[r2SCAN] MgCoPt2 (No. 123), V_Mg^{0}: ΔM_tot per vacancy = 0.00 μB
[r2SCAN] NdSmAl2O6 (No. 155) (remark: 4f levels left out): calculated band gap Eg = 5.01 eV
[NEVPT2] α-Mg2V2O7 (P21/c): Ni(II) ³T2 crystal-field band energy = 1.06 eV, Ni²⁺ ³A_2 → ³T_1(F) transition energy = 1.80 eV, ligand-field excitation energy to the ³T_1(P) state of nickel(II) = 3.40 eV
[r2SCAN] Li8MgAl10O20 (No. 2): density = 3.46 g/cc, energy relative to competing phases = 19 meV/atom, cohesive energy of the solid = 5.75 eV per atom
[r2SCAN] CdGa35N36 (No. 156), V_N^{0}: ΔM_tot per vacancy = -0.78 μB
[HSE06] Cu2CdGeTe2Se2 (No. 5): calculated smallest direct band-gap energy Eg,dir = 0.79 eV, calculated Eg^SOC = 0.66 eV
[r2SCAN] Hf8Zr7SbO32 (No. 35): cell volume per atom = 11.3 A^3/atom
[r2SCAN] NiMn3Mo2N6 (No. 160): magnetic moment = 0.00 μ_B/atom
[r2SCAN] Ti7N8 (Fmm2), (101) surface: E_surf = 1.31 J m-2
[r²SCAN+U+rVV10] NaCo3O6 (No. 12): magnetic moment = 0.00 μ_B/atom
[r2SCAN] omega-hafnium(10-12): E_surf = 2.16 J m-2
[r2SCAN] Cu13Se2S5 (P21): calculated band gap Eg = 0.00 eV
[r2SCAN] BaCaZn2Ga2O7 (No. 33): magnetic moment = 0.00 μ_B/atom
[r2SCAN] Ag4ScSn3Te8 (R-3m), (01-12) surface: vacuum work function = 5.10 eV
[r2SCAN] post-spinel NaV2O4: bulk modulus = 168 GPa
[LDA] K2B3C13 (No. 191), compare: mixture: DFT-LDA atomic volume = 12.82 A^3/atom, LDA formation energy = -0.068 eV per atom